DFT results

| crystal | symmetry | method | Sb–neighbour distance averaged over the 4 closest atoms [Å] |
|---|---|---|---|
| Zn$_2$Ge$_2$P$_2$SbAs | P1, triclinic | HSE06 | 2.606 |
| B3Sb2P | Cmc21 | r2SCAN | 2.271 |